DFT results

A 2D form of C (carbon) (bilayer, 0° twist, C atop C) was studied in LDA (remark: doubtful), where its workfunction equals 4.5 eV. NbTaS$_{2}$F$_{4}$ (P4/mmm) (superlattice period 2 + 2) was studied in PBE (remark: doubtful: it includes the strain energy of another functional's geometry), where its formation energy per atom equals -2.0 eV atom⁻¹. Within PBEsol, Fe$_{2}$Pd (I4/mmm) is found to have a calculated energy gap of 0.0 eV. A 2D form of SnSb$_{2}$Te$_{4}$ (bilayer, one layer rotated by 180°, Te directly above Te) was studied in r²SCAN, where its calculated energy gap equals 0.7 eV.